SrCaPb₆ in P4/mmm by PBE => energy of mixing from SrPb3 and CaPb3 in the Pm-3m structure 0.136 meV/atom